Compound & Symmetry & Case & Method & Remark & Result \\
\hline
Al2 Ga1 In3 P6 & Cm & Cu$_{\mathrm{i}}^{0}$ defect, 36-atom cell, from the pure elements & HSE06 hybrid DFT & doubtful: it includes the strain energy of another functional's geometry & formation enthalpy 1.92 eV \\
Mn2 S8 Zr3 & C2/m & - & HSE06 hybrid DFT & - & average volume per atom 22.0 Å3/atom \\
Mo3Cr4 & I4/mmm & (110) surface, 4.2 Å film & r2SCAN meta-GGA & - & mean NN distance 2.303 Å; film thickness (nucleus to nucleus) 2.041 Å; shortest interatomic distance d$_{min}$ 2.220 Å \\
C1 Nb2 Se2 & - & Si$_{\mathrm{C}}$ defect in a sheet, 1 in 9 & HSE06 hybrid DFT & doubtful: the cells may differ in a second way, such as a distortion that only some of them made, so their differences needn't come from the stated change & substitution energy 1.62 eV \\
Co3 Fe2 Ni4 & C2/m & - & r2SCAN meta-GGA & - & lattice parameter along the a axis 10.87 Å; cell length b 3.343 Å; unit-cell edge length c 5.696 Å; density 8.838 g cm⁻³; mean NN distance 2.434 Å; β angle of the conventional unit cell 108.2 deg \\
SrZnSn2 & P21/m & (010) surface, 11.3 Å film & r²SCAN+SOC & - & calculated band gap E$_{g}$ 0.00 eV \\
SnSiGe2C & Cm & - & r²SCAN-L & - & mean density of states in a window of roughly ±0.4 eV centred on E$_{F}$ 0.129 states/eV per atom \\
Ti6ZnAs2 & P31m & neutral As vacancy, 54-atom cell & r2SCAN meta-GGA & - & mean density of states in a window of roughly ±0.4 eV centred on E$_{F}$ 0.797 states/eV per atom \\
Ag1 Cu2 Y5 & I4/mcm & Cu$_{\mathrm{Y}}^{0}$ defect (12-fold site), 32-atom cell & r2SCAN meta-GGA & - & mean density of states in a window of roughly ±0.4 eV centred on E$_{F}$ 1.070 states/eV per atom \\
Ta2GaC MAX phase & P63/mmc & Hg substituting for Ga, 1 in 8 & r2SCAN meta-GGA & - & lattice parameter along the a axis 3.117 Å; unit-cell edge length c 13.64 Å; doped-site bond distance d$_{avg}$, averaged over the 12 nearest neighbours 2.999 Å; change in cell volume per atom 1.298 % \\
HfNbCSn & - & (10-10) film, about 8 Å thick & DFT (PBEsol) & - & lattice parameter along the a axis 3.234 Å; cell length b 14.24 Å; mean NN distance 2.358 Å; out-of-plane distance between the outermost atoms 7.451 Å \\
Cu10 Mg1 Sr1 & Pmmm & Cu$_{\mathrm{i}}^{0}$ defect, 24-atom cell & r2SCAN meta-GGA & - & largest atomic shift in the host crystal 2.382 Å \\